Calculations on the (110) surface of InAu2Sb (P4/mmm) (film 8.4 angstroms in thickness) with DFT-r2SCAN (remark: doubtful) yield a work function of 4.26 eV. Calculations on the (0001) surface of FeCo4 (R-3m) (film 4.0 angstroms in thickness) with DFT-r2SCAN yield a work function of 4.65 eV. With DFT-HSE06, we obtain for a thin (110)-oriented layer of MgAg2Cu (≈11 Å thick, Ag → Au substitution at the outermost Ag sites) a work function of 4.24 eV. With EV93, we obtain for the (010) surface of Sc6SiS5 (C2/m) (film 11.0 angstroms in thickness) a work function of 2.54 eV. Calculations on the (110) surface of Ir3PtAl4 (P4/mmm) (4.1 Å film) with DFT-PBEsol yield a work function of 5.02 eV. Calculations on the (110) surface of W3GeSi5 (I4mm) (film 6.8 angstroms in thickness) with optB88-vdW yield a work function of 4.55 eV. Calculations on a thin (110)-oriented layer of Pt8Pd (~12 Å thick ({100} of the parent cubic lattice), outermost Pt replaced by Ir) with DFT-PBEsol yield a work function of 5.82 eV. With optB88-vdW, we obtain for the (10-10) surface of ScPd2Ga (P63/mmc) (film 3.7 angstroms in thickness) a work function of 4.06 eV.